First-principles data

Within harmonic transition-state theory on rev-vdW-DF2, the reaction SiH3CH3* → CH3* + SiH3* on Si-terminated TaSi2(10-12) precovered with 3.9 N(CH3)2 per nm² (1.53 nm² cell) (remark: this method missed its lab check on clean surfaces' barriers; an adsorbed state may be short-lived; the layer rearranges into a higher form than its reference, and a lower one may exist; only an estimate, as no saddle converged) is found to have a 200 °C forward rate constant, log10(k/s⁻¹) of -13.9, a 300 °C forward rate constant, log10(k/s⁻¹) of -9.7 and a 400 °C forward rate constant, log10(k/s⁻¹) of -6.7.